DFT results

Crystal, Space group, Case, Method, Remark, Result
Hf2VS2Se4, "P-3m1, #164", "ε_[0001] = +1.6%, uniaxial", rVV10, -, theoretical E_gap 0.0 eV
Ni2CoSn, "F-43m, #216", -, DFT-PBEsol, doubtful, density of states within about 0.2 eV of the Fermi energy 1.458 states/eV per atom; maximum local spin moment 0.750 μB
KGaGeO4, "I-4, #82", "ε_[110] = -1%, uniaxial", CHGNet 0.3.0 (machine-learned potential), -, volume 17 Å^3/atom
Ti2Fe3Al, "P4/mmm, #123", "ε_[001] = +2%, uniaxial", PET-OMat-S (machine-learned potential), -, "strain energy 4.379 meV per atom; σ (uniaxial, tension positive) 5.456 GPa"
W2TiTe6, P-6m2, -, optB86b-vdW, doubtful: it includes the strain energy of another functional's geometry, ΔHf -0.2 eV atom⁻¹
ZrPdSi, "P6_3mc, #186", -, RPA@r²SCAN, -, ΔHf -0.9 eV atom⁻¹
HfZr6In, "Cmmm, #65", ordered variant in Cmmm, DFT-PBEsol, doubtful: it relaxed to a cell whose proportions differ from the given one's by over 8%, volume 22 Å^3/atom
NaGaSbH, P63mc, -, SevenNet-l3i5 (machine-learned potential), -, lowest optical phonon frequency at Γ (imaginary shown as negative) 26.84 1/cm